First-principles data

r²SCAN ΔSCF on HSE06 geometries predicts that an O atom (bonded to 1 Ga at 1.82 Å and 2 Zn at 1.84 to 1.93 Å; 4.4 Å from the defect's centre; 1.3 Å into the amorphous InGa3Zn2O8 from the interface) at an O vacancy with added N (charge -1; 1.0 Å into the amorphous HfO2 from the interface) in a stack of amorphous HfO2 on amorphous InGa3Zn2O8 (remark: atoms' shifts narrowly missed their lab check; one small model of the interface) has a defect-induced shift in the O 1s binding energy of the same atom of -0.12 eV.
r²SCAN gives Feᵢ in baddeleyite-type hafnium dioxide (M_tot = 4 μ_B at q = +2, M_tot = 3 μ_B at q = +1) (remark: the spin is unsure; a lower electronic state was found; such values missed their lab check) a lattice relaxation energy in charge state +2, starting from the relaxed structure of charge state +1 of 0.88 eV, a Huang–Rhys factor for lattice relaxation after the charge-state change +1 → +2, evaluated in charge state +2 of 20, an effective phonon energy ħΩ in charge state +2, along the +2/+1 configuration coordinate of 35 meV, a lattice relaxation energy in charge state +1, starting from the relaxed structure of charge state +2 of 0.86 eV, a Huang–Rhys factor for lattice relaxation after the charge-state change +2 → +1, evaluated in charge state +1 of 20 and an effective phonon energy ħΩ in charge state +1, along the +2/+1 configuration coordinate of 34 meV.
r²SCAN + harmonic transition-state theory gives N interstitial migration in TiB₂ (titanium diboride) (P6/mmm) (∥ [001] (fastest axis), P_NH₃ = P_H₂ = 1 bar, dilute behavior assumed, formation of compound phases excluded) (remark: not checked against measurements; one hop wasn't confirmed by a DFT saddle, so a barrier may be higher; reaching this path from the most stable site may cost more) a base-10 logarithm of the permeability in atoms per meter per second at 100 °C of -54.0, a base-10 logarithm of the permeability in atoms per meter per second at 400 °C of -19.5 and a base-10 logarithm of the permeability in atoms per meter per second at 800 °C of -3.3.
harmonic transition-state theory on RPBE//rev-vdW-DF2 gives the reaction Ir(MeCp)(chd)* + H* → Ir(chd)* + MeCpH* on Ir(211) (MeCpH: 1-methylcyclopentadiene, chd: 1,3-cyclohexadiene) (remark: an adsorbate's ring lies on the surface, and has nearly left its metal; the saddle is only one stage's, and another may be higher; DFT didn't follow the whole path) a base-10 logarithm of the per-site forward rate constant in s⁻¹ at 200 °C and unit coverages of -14.1, a base-10 logarithm of the per-site forward rate constant in s⁻¹ at 300 °C and unit coverages of -9.4 and a base-10 logarithm of the per-site forward rate constant in s⁻¹ at 400 °C and unit coverages of -6.1.